Computed values

| Compound | Symmetry | Functional | DOS at E$_{F}$ [per eV per atom] |
|---|---|---|---|
| Sr$_{2}$Pt | P$\bar{6}$2m, no. 189 | r²SCAN | 0.19 |
| Mg5AgIn2Ga2 | P4/mbm | r²SCAN | 0.33 |
| Ti$_{5}$SiSb$_{3}$ | P6$_{3}$/mcm, no. 193 | r²SCAN | 0.50 |
| Y$_{3}$HfNi$_{8}$ | R3m, no. 160 | r²SCAN | 0.57 |
| ZrTi2Te4 | C2/m | r2SCAN+rVV10 | 0.45 |
| CoIrSi | P4/nmm, no. 129 | r²SCAN | 0.63 |
| La3Pt8Ga | R3m | r²SCAN | 0.61 |
| LaZrNi$_{2}$As$_{2}$ | P$\bar{3}$m1, no. 164 | r²SCAN | 0.66 |